Relaxed structures from a DFT study of a Ga vacancy near the interface of Al2SiO5 on GaN(0001)

They can include metastable forms and reference structures, such as a clean host or a free molecule. Learned potentials proposed many of the starting structures, and made any amorphous part.

A periodic cell (Al30Ga74H4N75O76Si15, charge +2, net moment 5 μB), relaxed in r2SCAN:
274
Lattice="11.4785 0 0 -0.4415 11.47 0 0.5053 -0.5656 23.5528" pbc="T T T"
N 3.617 0.928 0.044
N 8.101 5.532 0.016
N 10.325 7.837 0.041
N 1.045 10.135 0.027
N 0.498 1.668 0.051
N 2.717 3.964 0.08
N 9.426 10.871 0.056
Ga 8.508 0.728 0.481
Ga 5.42 1.467 0.499
Ga 7.591 3.714 0.519
N 4.979 6.287 0.458
Ga 3.601 7.602 0.511
Ga 5.924 9.84 0.546
Ga 10.713 3.001 0.639
Ga 4.5 4.443 0.63
Ga 1.452 5.298 0.638
Ga 9.906 5.998 0.598
Ga 6.803 6.848 0.583
Ga 2.846 10.582 0.61
Ga 2.264 2.189 0.694
Ga 0.61 8.341 0.659
Ga 8.97 9.082 0.679
Ga -0.292 11.381 0.702
N 8.504 0.684 2.467
N 5.43 1.417 2.484
N 7.629 3.729 2.502
N 4.459 4.211 2.545
N 7.04 6.887 2.505
N 3.427 7.77 2.463
N 5.885 9.875 2.515
N 2.301 2.179 2.619
N 10.715 2.975 2.586
N 1.448 5.292 2.589
N 9.862 6.031 2.554
N 0.568 8.338 2.589
N 8.979 9.108 2.604
N 2.78 10.629 2.563
N -0.315 11.371 2.621
Ga 6.76 0.18 3.178
Ga 3.669 0.935 3.215
Ga 8.945 2.454 3.176
Ga 5.916 3.172 3.209
Ga 11.162 4.752 3.224
Ga 8.112 5.466 3.214
Ga 10.28 7.815 3.232
Ga 7.199 8.649 3.24
Ga 4.132 9.397 3.217
Ga 1.025 10.116 3.249
Ga 9.385 10.901 3.22
Ga 0.538 1.687 3.258
Ga 2.701 3.976 3.259
Ga 1.849 7.044 3.275
N 6.742 0.17 5.133
N 8.941 2.457 5.129
N 5.864 3.211 5.143
N 8.074 5.509 5.148
N 3.648 0.931 5.165
N 0.549 1.688 5.197
N 2.741 3.98 5.186
N 11.161 4.754 5.163
N 1.874 7.058 5.196
N 10.278 7.825 5.173
N 7.179 8.6 5.167
N 4.095 9.359 5.156
N 1.006 10.118 5.189
N 9.383 10.886 5.163
N 4.966 6.284 5.381
Ga 11.587 -0.095 5.843
Ga 8.503 0.684 5.805
Ga 5.412 1.432 5.801
Ga 2.315 2.19 5.837
Ga 10.701 2.97 5.802
Ga 7.624 3.723 5.797
Ga 4.516 4.451 5.79
Ga 1.437 5.269 5.832
Ga 9.844 6.034 5.796
Ga 6.777 6.809 5.782
Ga 3.623 7.602 5.823
Ga 0.557 8.347 5.846
Ga 8.951 9.104 5.815
Ga 5.851 9.866 5.824
Ga 2.764 10.624 5.842
N 8.502 0.682 7.747
N 5.391 1.451 7.737
N 10.702 2.972 7.744
N 7.61 3.727 7.734
N 4.507 4.499 7.737
N 9.837 6.036 7.728
N 6.717 6.798 7.73
N 11.572 -0.102 7.799
N 2.308 2.196 7.791
N 1.437 5.276 7.762
N 3.642 7.57 7.762
N 0.567 8.356 7.789
N 8.936 9.09 7.758
N 5.834 9.865 7.762
N 2.752 10.611 7.796
Ga 8.06 5.526 8.328
Ga 6.727 0.192 8.372
Ga 3.646 0.919 8.427
Ga 0.524 1.689 8.41
Ga 8.944 2.465 8.392
Ga 5.831 3.236 8.377
Ga 2.749 3.998 8.408
Ga 11.152 4.753 8.376
Ga 4.946 6.279 8.407
Ga 1.883 7.06 8.416
Ga 10.276 7.821 8.387
Ga 7.164 8.583 8.39
Ga 9.354 10.866 8.439
Ga 4.076 9.333 8.456
Ga 0.992 10.134 8.492
N 8.066 5.544 10.246
N 6.711 0.219 10.291
N 8.943 2.484 10.345
N 5.81 3.258 10.313
N 11.159 4.75 10.316
N 1.886 7.059 10.341
N 10.3 7.809 10.32
N 7.144 8.568 10.326
N 3.636 0.915 10.386
N 0.497 1.685 10.367
N 2.732 4.002 10.364
N 4.93 6.261 10.358
N 4.068 9.303 10.402
N 9.305 10.855 10.404
N 0.973 10.164 10.501
Ga 2.281 2.201 10.893
Ga 7.591 3.787 10.862
Ga 9.823 6.035 10.867
Ga 6.709 6.775 10.9
Ga 5.843 9.882 10.934
Ga 8.442 0.708 10.982
Ga 5.4 1.461 10.951
Ga 10.693 3 10.984
Ga 4.496 4.506 11.036
Ga 1.425 5.298 10.964
Ga 0.572 8.321 10.976
Ga 8.912 9.022 11.028
Ga 11.477 -0.072 11.061
Ga 3.634 7.524 11.124
Ga 2.806 10.597 11.124
H 9.057 8.726 12.518
O 5.982 10.336 12.649
O 7.55 3.819 12.706
O 9.768 5.663 12.707
O 6.804 6.396 12.683
O 8.341 1.065 12.85
O 5.445 1.808 12.809
O 2.221 2.072 12.753
O 1.154 5.471 12.849
O 0.912 8.188 12.801
O 11.06 0.353 12.907
O 11.089 3.148 12.883
O 4.145 4.162 12.886
O 3.535 7.093 12.9
O 3.273 10.503 12.896
Al 7.106 2.249 13.418
Al 0.592 1.76 13.504
Al 11.126 4.825 13.478
Al 8.162 5.43 13.502
Al 3.855 2.247 13.592
Al 2.096 6.695 13.778
Al 9.486 0.153 13.912
Si 6.411 10.06 14.141
O 8.097 10.074 14.079
Si 0.504 8.846 14.23
Al 6.325 7.04 14.291
Si 4.234 4.782 14.41
O 1.286 10.244 14.444
Si 2.823 10.835 14.387
O 8.104 7.036 14.609
O 10.452 8.922 14.562
O 3.443 0.934 14.695
O 5.891 8.634 14.666
O 8.675 4.473 14.884
O 5.504 5.613 14.85
Al 8.792 8.626 14.916
O 2.878 5.5 15.037
O 7.126 2.324 15.097
O 4.064 3.272 15.109
O 1.108 7.559 15.12
O 6.44 -0.307 15.217
O 0.732 1.669 15.175
O 11.156 5.221 15.252
O 9.704 0.686 15.511
O 3.489 10.281 15.839
Si 9.721 4.728 16.003
Al 11.523 6.736 16.452
O 8.524 9.119 16.524
Al 5.5 -0.327 16.648
Al 0.946 0.743 16.55
Al 3.495 2.356 16.65
Si 6.63 2.41 16.569
O 5.24 1.524 16.842
O 10.049 3.33 16.811
O 1.713 3.469 16.834
Al 2.695 5.005 16.859
O 9.673 6.089 16.934
O 0.659 10.502 16.882
Al 9.431 1.354 17.03
O 6.526 3.883 17.166
O 2.584 0.93 17.274
O 1.427 6.147 17.408
Al 2.554 10.607 17.372
O 3.856 6.59 17.456
O 6.736 6.825 17.535
O 11.087 8.083 17.5
O 7.727 1.65 17.592
Al 11.676 3.212 17.616
O 3.882 3.84 17.705
O 11.259 1.375 17.877
Si 8.103 9.692 17.923
O 6.51 10.191 17.905
Si 0.325 9.377 18.021
O 9.35 -0.307 18.245
Al 8.431 6.763 18.16
Si 5.295 6.894 18.202
O 1.974 9.021 18.19
O 4.117 10.779 18.199
Al 2.429 7.296 18.371
Al 5.432 4.013 18.483
O 8.361 8.416 18.93
O 11.328 4.183 19.02
O 4.874 8.185 19.098
Al 5.274 9.883 19.12
Al 10.719 0.152 19.267
O 8.793 5.346 19.27
O 5.357 5.607 19.287
O 11.211 10.187 19.254
Al 7.562 1.952 19.444
O 9.229 2.61 19.421
Si 9.815 4.163 19.608
O 6.133 2.953 19.684
O 2.249 6.936 20.007
O 7.434 0.409 20.274
O 10.694 0.945 20.902
O 5.493 10.024 20.917
Al 5.59 6.026 20.977
O 10.235 3.891 21.234
O 6.396 7.529 21.239
O 1.761 -0.355 21.294
O 1.443 2.579 21.306
O 2.442 4.707 21.303
O 9.491 7.24 21.267
O 3.014 9.132 21.324
O 8.147 9.834 21.343
O 7.735 2.561 21.373
O 0.333 8.628 21.426
Al 9.471 2.236 21.504
O 4.596 2.378 21.456
O 0.466 6.053 21.468
Si 2.43 6.337 21.482
Si 6.883 10.807 21.457
Si 6.136 3.002 21.572
Al 0.544 4.227 21.583
O 4.106 6.724 21.604
Al 8.02 8.114 21.562
Al 4.651 8.517 21.598
Al 0.838 1.003 21.742
Al 3.099 3.155 21.783
O 6.079 4.618 21.754
Si 10.966 7.31 21.842
Si 1.581 9.619 21.799
H 8.631 4.98 22.548
H 4.08 0.395 22.576
H 9.922 10.241 22.588
N 7.226 -0.358 23.239
N 9.496 1.939 23.406
N 2.341 6.526 23.371
N 6.312 2.678 23.455
N 11.731 4.174 23.511
N 7.785 8.032 23.506
N 4.686 8.782 23.493

A periodic cell (Al30Ga74H4N75O76Si15, net moment 3 μB), relaxed in r2SCAN:
274
Lattice="11.4785 0 0 -0.4415 11.47 0 0.5053 -0.5656 23.5528" pbc="T T T"
N 3.588 0.928 0.033
N 7.233 8.607 0.034
N 0.998 10.133 0.04
N 0.468 1.663 0.061
N 2.69 3.968 0.073
N 8.069 5.55 0.068
N 10.278 7.843 0.063
N 9.383 10.869 0.077
Ga 8.46 0.723 0.498
Ga 5.385 1.499 0.499
Ga 7.57 3.733 0.547
Ga 3.632 7.537 0.508
Ga 10.686 3.003 0.649
Ga 4.507 4.527 0.563
Ga 1.414 5.296 0.625
Ga 9.869 6.002 0.612
Ga 6.68 6.822 0.614
Ga 5.847 9.833 0.556
Ga 2.821 10.555 0.592
Ga 2.244 2.198 0.69
Ga 0.584 8.328 0.657
Ga 8.93 9.078 0.723
Ga -0.328 11.377 0.718
N 3.454 7.714 2.446
N 8.477 0.684 2.482
N 5.405 1.439 2.481
N 7.61 3.73 2.516
N 4.464 4.296 2.484
N 6.917 6.863 2.525
N 5.851 9.887 2.525
N 2.287 2.19 2.616
N 10.694 2.974 2.595
N 1.421 5.29 2.579
N 9.833 6.031 2.571
N 0.55 8.331 2.591
N 8.95 9.107 2.64
N 2.76 10.627 2.556
N -0.34 11.374 2.635
Ga 6.724 0.187 3.175
Ga 3.648 0.933 3.199
Ga 8.919 2.458 3.179
Ga 5.867 3.218 3.188
Ga 2.725 4.002 3.22
Ga 11.143 4.759 3.221
Ga 8.058 5.493 3.207
Ga 10.264 7.812 3.235
Ga 7.152 8.621 3.23
Ga 4.101 9.36 3.197
Ga 1.009 10.11 3.238
Ga 9.358 10.898 3.229
Ga 0.529 1.694 3.255
Ga 1.863 7.041 3.254
N 6.726 0.179 5.136
N 8.929 2.46 5.136
N 5.845 3.221 5.131
N 4.077 9.357 5.146
N 3.635 0.931 5.158
N 0.541 1.691 5.2
N 2.74 3.984 5.162
N 11.15 4.756 5.166
N 8.061 5.515 5.15
N 4.955 6.288 5.239
N 1.865 7.059 5.185
N 10.27 7.827 5.182
N 7.164 8.601 5.167
N 0.992 10.119 5.186
N 9.371 10.889 5.175
Ga 4.518 4.514 5.747
Ga 6.71 6.796 5.744
Ga 11.578 -0.093 5.836
Ga 8.488 0.687 5.8
Ga 5.396 1.45 5.784
Ga 2.314 2.205 5.819
Ga 10.692 2.974 5.794
Ga 7.604 3.733 5.78
Ga 1.437 5.269 5.808
Ga 9.825 6.034 5.786
Ga 3.652 7.562 5.773
Ga 0.557 8.341 5.833
Ga 8.931 9.099 5.803
Ga 5.833 9.864 5.801
Ga 2.758 10.619 5.823
N 8.501 0.685 7.749
N 5.384 1.457 7.731
N 10.699 2.974 7.744
N 7.605 3.73 7.729
N 4.504 4.501 7.722
N 9.837 6.036 7.727
N 6.716 6.798 7.718
N 3.642 7.567 7.739
N 11.569 -0.099 7.801
N 2.306 2.2 7.787
N 1.438 5.273 7.752
N 0.569 8.357 7.786
N 8.935 9.093 7.755
N 5.829 9.868 7.75
N 2.749 10.614 7.788
Ga 6.719 0.194 8.35
Ga 8.054 5.534 8.31
Ga 3.643 0.919 8.415
Ga 0.525 1.694 8.4
Ga 8.939 2.471 8.381
Ga 5.822 3.246 8.363
Ga 2.758 4.002 8.394
Ga 11.155 4.757 8.366
Ga 4.947 6.279 8.38
Ga 1.894 7.058 8.393
Ga 10.277 7.822 8.371
Ga 7.158 8.576 8.363
Ga 4.071 9.324 8.428
Ga 9.352 10.865 8.432
Ga 0.993 10.135 8.478
N 8.075 5.546 10.238
N 6.713 0.225 10.272
N 8.949 2.488 10.342
N 5.815 3.263 10.312
N 11.168 4.752 10.317
N 1.898 7.052 10.328
N 10.309 7.811 10.309
N 7.146 8.568 10.305
N 3.639 0.912 10.386
N 0.503 1.689 10.365
N 2.742 4.002 10.365
N 4.939 6.257 10.351
N 4.071 9.297 10.383
N 9.31 10.854 10.413
N 0.981 10.167 10.496
Ga 5.404 1.464 10.94
Ga 2.289 2.203 10.889
Ga 7.597 3.793 10.853
Ga 9.831 6.038 10.859
Ga 6.715 6.776 10.886
Ga 5.846 9.881 10.898
Ga 8.439 0.711 10.968
Ga 10.699 3.003 10.984
Ga 4.502 4.508 11.043
Ga 1.435 5.298 10.964
Ga 0.585 8.319 10.951
Ga 8.91 9.014 11.014
Ga 11.487 -0.067 11.056
Ga 3.644 7.519 11.113
Ga 2.818 10.588 11.121
H 9.018 8.652 12.494
O 6.011 10.349 12.608
O 7.569 3.834 12.703
O 9.791 5.676 12.707
O 6.836 6.41 12.676
O 8.347 1.087 12.837
O 5.454 1.817 12.8
O 2.233 2.091 12.752
O 0.964 8.18 12.764
O 11.087 0.373 12.911
O 11.099 3.158 12.891
O 4.161 4.164 12.915
O 1.186 5.456 12.867
O 3.573 7.077 12.894
O 3.307 10.435 12.888
Al 7.109 2.264 13.41
Al 0.615 1.779 13.519
Al 11.14 4.835 13.492
Al 8.186 5.433 13.506
Al 3.866 2.243 13.604
Al 2.151 6.665 13.791
Al 9.504 0.186 13.89
O 8.137 10.097 14.018
Si 6.449 10.084 14.098
Si 0.551 8.827 14.19
Al 6.347 7.049 14.28
Si 4.277 4.769 14.447
O 1.33 10.215 14.443
Si 2.872 10.799 14.381
O 10.492 8.891 14.48
O 3.462 0.898 14.649
O 8.123 7.04 14.617
O 5.937 8.656 14.629
O 5.56 5.603 14.848
O 8.746 4.483 14.883
Al 8.832 8.637 14.851
O 7.108 2.408 15.081
O 4.086 3.256 15.137
O 2.949 5.519 15.101
O 1.156 7.548 15.09
O 6.471 -0.272 15.157
O 0.786 1.733 15.193
O 11.19 5.251 15.268
O 9.727 0.758 15.47
O 3.55 10.28 15.845
Si 9.758 4.761 16.032
Al 0.094 6.76 16.437
O 8.625 9.232 16.426
Al 5.609 -0.365 16.648
Al 1.059 0.83 16.576
Si 6.67 2.447 16.574
Al 3.624 2.408 16.748
O 5.303 1.53 16.84
O 10.103 3.373 16.858
O 0.755 10.584 16.878
Al 9.49 1.38 17.013
O 1.77 3.52 16.968
Al 2.777 5.053 16.963
O 9.693 6.118 16.959
O 6.608 3.901 17.219
O 2.685 0.986 17.304
O 1.46 6.187 17.42
O 11.154 8.154 17.409
Al 2.653 10.645 17.393
O 7.77 1.611 17.523
Al 11.713 3.25 17.704
O 4.006 3.895 17.747
O 3.889 6.624 17.686
O 6.708 6.794 17.728
Si 8.143 9.709 17.835
O 6.529 10.138 17.756
O 11.307 1.398 17.885
Si 0.386 9.431 17.976
O 9.362 -0.273 18.235
Al 8.429 6.744 18.227
O 2.022 9.065 18.195
O 4.208 10.817 18.214
Al 2.408 7.334 18.444
Si 5.317 6.911 18.515
Al 5.559 4.088 18.59
O 8.436 8.453 18.832
O 11.313 4.111 19.163
Al 5.441 10.075 19.215
O 11.239 10.201 19.215
Al 10.745 0.157 19.255
O 8.816 5.313 19.271
O 4.961 8.313 19.277
Al 7.538 1.73 19.38
O 9.163 2.545 19.433
O 5.379 5.594 19.543
O 6.198 2.821 19.634
Si 9.753 4.091 19.658
O 7.092 0.083 19.961
O 2.062 6.964 20.047
O 10.676 0.902 20.908
O 5.35 10.03 21.078
O 1.74 -0.373 21.302
O 7.665 1.978 21.337
O 1.409 2.563 21.301
O 10.113 3.812 21.287
O 2.325 4.721 21.293
O 9.387 7.299 21.295
O 6.354 7.496 21.335
O 8.041 9.858 21.34
O 4.606 2.604 21.409
O 2.926 9.047 21.351
Al 9.434 2.14 21.543
Si 6.237 2.931 21.507
O 6.686 4.478 21.497
Al 5.665 5.877 21.481
O 0.279 6.021 21.465
Si 2.412 6.349 21.487
O 4.047 6.679 21.498
Al 4.605 8.441 21.512
O 0.231 8.644 21.454
Si 6.755 10.806 21.476
Al 0.455 4.229 21.563
Al 7.93 8.139 21.685
Al 0.827 0.988 21.76
Al 3.045 3.2 21.781
Si 1.519 9.59 21.815
Si 10.871 7.312 21.858
H 4.045 0.364 22.565
H 8.542 4.992 22.6
H 9.893 10.226 22.611
N 7.179 -0.338 23.252
N 9.466 1.931 23.434
N 6.314 2.693 23.409
N 2.306 6.519 23.356
N 11.688 4.167 23.51
N 5.468 5.72 23.525
N 4.632 8.745 23.477

A periodic cell (Al30Ga74H4N75O76Si15, charge +1, net moment 2 μB), relaxed in r2SCAN:
274
Lattice="11.4785 0 0 -0.4415 11.47 0 0.5053 -0.5656 23.5528" pbc="T T T"
N 8.085 5.537 0.041
N 1.037 10.134 0.034
N 3.612 0.931 0.051
N 0.493 1.666 0.059
N 2.712 3.966 0.087
N 10.314 7.836 0.051
N 9.417 10.864 0.068
N 4.962 6.29 0.444
Ga 8.501 0.726 0.491
Ga 5.417 1.474 0.508
Ga 7.585 3.72 0.539
Ga 3.593 7.602 0.531
Ga 1.446 5.299 0.646
Ga 9.888 5.996 0.619
Ga 5.913 9.837 0.565
Ga 2.841 10.584 0.621
Ga 2.262 2.194 0.707
Ga 10.71 3.001 0.651
Ga 4.499 4.452 0.665
Ga 6.781 6.839 0.682
Ga 0.602 8.337 0.668
Ga 8.956 9.076 0.708
Ga -0.301 11.379 0.715
N 8.504 0.684 2.474
N 5.433 1.422 2.49
N 7.633 3.726 2.512
N 3.403 7.786 2.462
N 5.883 9.878 2.526
N 2.301 2.187 2.629
N 10.715 2.973 2.594
N 4.473 4.257 2.564
N 1.442 5.29 2.594
N 9.854 6.024 2.569
N 6.914 6.847 2.572
N 0.56 8.337 2.596
N 8.967 9.107 2.625
N 2.777 10.634 2.571
N -0.319 11.372 2.631
Ga 6.758 0.179 3.181
Ga 3.671 0.943 3.215
Ga 8.941 2.458 3.18
Ga 5.906 3.199 3.207
Ga 11.154 4.755 3.228
Ga 8.063 5.498 3.209
Ga 10.267 7.809 3.236
Ga 7.174 8.594 3.236
Ga 4.134 9.394 3.219
Ga 9.378 10.893 3.226
Ga 0.542 1.688 3.262
Ga 2.725 3.992 3.256
Ga 1.846 7.04 3.279
Ga 1.023 10.114 3.251
N 6.744 0.17 5.139
N 8.944 2.455 5.135
N 5.867 3.209 5.147
N 3.65 0.931 5.168
N 0.552 1.687 5.203
N 2.744 3.979 5.189
N 11.163 4.753 5.17
N 8.078 5.507 5.157
N 1.873 7.057 5.2
N 10.279 7.824 5.181
N 7.181 8.6 5.176
N 4.096 9.361 5.159
N 1.006 10.117 5.193
N 9.385 10.885 5.171
N 4.969 6.282 5.331
Ga 11.588 -0.096 5.843
Ga 8.504 0.683 5.804
Ga 5.415 1.436 5.797
Ga 2.32 2.195 5.833
Ga 10.703 2.97 5.8
Ga 7.625 3.727 5.791
Ga 4.526 4.472 5.767
Ga 1.441 5.267 5.828
Ga 9.839 6.031 5.792
Ga 6.758 6.8 5.76
Ga 3.64 7.586 5.798
Ga 0.559 8.344 5.844
Ga 8.946 9.1 5.811
Ga 5.855 9.862 5.818
Ga 2.768 10.622 5.837
N 5.394 1.45 7.738
N 10.705 2.971 7.746
N 7.614 3.727 7.736
N 4.511 4.498 7.73
N 9.842 6.036 7.731
N 6.723 6.798 7.726
N 3.647 7.569 7.75
N 11.575 -0.102 7.803
N 8.506 0.681 7.751
N 2.311 2.195 7.793
N 1.441 5.274 7.763
N 0.572 8.356 7.791
N 8.941 9.09 7.761
N 5.837 9.864 7.763
N 2.755 10.611 7.797
Ga 8.061 5.529 8.318
Ga 6.729 0.19 8.365
Ga 3.65 0.918 8.421
Ga 0.529 1.689 8.406
Ga 8.945 2.466 8.386
Ga 5.832 3.239 8.367
Ga 2.758 3.998 8.397
Ga 11.156 4.754 8.37
Ga 4.953 6.278 8.388
Ga 1.893 7.06 8.404
Ga 10.281 7.82 8.381
Ga 7.166 8.578 8.381
Ga 4.079 9.328 8.445
Ga 9.357 10.863 8.436
Ga 0.996 10.133 8.486
N 8.071 5.544 10.243
N 6.716 0.22 10.287
N 8.948 2.484 10.344
N 5.815 3.258 10.31
N 11.164 4.749 10.316
N 4.935 6.261 10.35
N 1.894 7.058 10.335
N 10.308 7.809 10.317
N 7.148 8.569 10.323
N 3.64 0.915 10.386
N 0.502 1.684 10.368
N 2.738 4.001 10.36
N 4.072 9.302 10.397
N 9.309 10.853 10.408
N 0.979 10.164 10.501
Ga 5.405 1.462 10.944
Ga 2.286 2.201 10.887
Ga 7.596 3.788 10.854
Ga 9.828 6.034 10.859
Ga 6.712 6.775 10.89
Ga 5.846 9.882 10.925
Ga 8.445 0.709 10.975
Ga 10.697 3 10.979
Ga 4.501 4.507 11.026
Ga 1.432 5.298 10.954
Ga 0.579 8.32 10.967
Ga 8.915 9.018 11.024
Ga 11.482 -0.073 11.056
Ga 3.641 7.522 11.115
Ga 2.812 10.597 11.118
H 9.055 8.696 12.509
O 5.972 10.343 12.641
O 7.555 3.823 12.701
O 9.774 5.665 12.703
O 6.81 6.399 12.678
O 8.342 1.074 12.844
O 5.448 1.811 12.806
O 2.227 2.075 12.751
O 1.161 5.471 12.844
O 0.93 8.188 12.794
O 11.065 0.357 12.905
O 11.094 3.15 12.884
O 4.151 4.165 12.883
O 3.545 7.093 12.895
O 3.276 10.511 12.894
Al 7.108 2.256 13.413
Al 0.598 1.762 13.502
Al 11.133 4.827 13.471
Al 8.168 5.432 13.494
Al 3.86 2.251 13.587
Al 2.104 6.697 13.77
Al 9.488 0.165 13.903
O 8.104 10.083 14.043
Si 6.418 10.068 14.128
Si 0.516 8.846 14.221
Al 6.332 7.044 14.282
Si 4.239 4.786 14.406
O 1.298 10.242 14.445
Si 2.833 10.839 14.387
O 10.462 8.925 14.542
O 8.112 7.042 14.602
O 3.449 0.939 14.696
O 5.903 8.639 14.654
O 5.508 5.62 14.846
O 8.675 4.481 14.882
Al 8.799 8.636 14.886
O 2.882 5.501 15.035
O 7.123 2.334 15.091
O 4.072 3.275 15.105
O 1.115 7.558 15.113
O 6.451 -0.305 15.211
O 0.741 1.664 15.172
O 11.158 5.226 15.246
O 9.699 0.7 15.502
O 3.502 10.285 15.838
Si 9.725 4.732 15.999
Al 11.529 6.739 16.445
O 8.524 9.174 16.475
Al 0.963 0.755 16.557
Al 3.517 2.352 16.646
Si 6.637 2.413 16.567
Al 5.526 -0.335 16.654
O 5.249 1.52 16.837
O 10.055 3.333 16.803
O 1.711 3.475 16.834
Al 2.7 5.004 16.861
O 9.678 6.09 16.933
O 0.676 10.513 16.881
Al 9.435 1.352 17.03
O 6.527 3.884 17.164
O 2.6 0.936 17.278
O 1.43 6.151 17.405
Al 2.569 10.611 17.373
O 3.857 6.579 17.459
O 6.738 6.815 17.533
O 11.093 8.096 17.476
O 7.729 1.646 17.585
Al 11.675 3.218 17.619
O 3.889 3.836 17.702
O 11.267 1.379 17.876
Si 8.111 9.701 17.892
O 6.511 10.191 17.885
Si 0.334 9.383 18.013
O 9.357 -0.299 18.233
Al 8.433 6.754 18.163
Si 5.299 6.886 18.205
O 1.981 9.02 18.186
O 4.129 10.78 18.202
Al 2.433 7.294 18.377
Al 5.439 4.008 18.49
O 8.384 8.421 18.877
O 11.321 4.183 19.021
O 4.878 8.188 19.078
Al 5.288 9.884 19.125
O 11.214 10.19 19.244
Al 10.72 0.155 19.269
O 8.793 5.34 19.268
O 5.359 5.604 19.293
O 9.224 2.603 19.409
Al 7.56 1.93 19.452
Si 9.809 4.152 19.611
O 6.132 2.93 19.673
O 2.235 6.931 20.008
O 7.424 0.365 20.244
O 10.69 0.942 20.905
O 5.478 10.015 20.923
Al 5.596 6.019 20.991
O 10.226 3.879 21.235
O 6.388 7.531 21.242
O 1.751 -0.361 21.298
O 1.437 2.577 21.314
O 2.428 4.707 21.306
O 9.471 7.242 21.279
O 2.999 9.117 21.328
O 7.727 2.504 21.363
O 0.316 8.627 21.433
O 8.131 9.807 21.351
Al 9.468 2.229 21.525
O 4.592 2.393 21.454
O 0.445 6.05 21.468
Si 2.425 6.337 21.488
Si 6.875 10.792 21.46
Si 6.139 2.994 21.587
Al 0.533 4.229 21.6
O 4.102 6.716 21.595
Al 8.001 8.095 21.635
Al 4.641 8.512 21.614
O 6.133 4.609 21.723
Al 0.836 1 21.754
Al 3.093 3.159 21.797
Si 1.569 9.613 21.81
Si 10.949 7.308 21.855
H 4.075 0.397 22.583
H 8.587 5.006 22.574
H 9.916 10.227 22.601
N 7.22 -0.357 23.238
N 9.492 1.938 23.417
N 2.332 6.529 23.368
N 6.308 2.684 23.455
N 11.721 4.175 23.519
N 7.769 8.02 23.544
N 4.677 8.784 23.498
